compound & space group & system & theory & calculated energy gap [eV] \\
\hline
tetragonal MnPt$_{3}$ intermetallic & P4/mmm & +1.6% isotropic strain within the (001) plane & v2-sregTM & 0.00 \\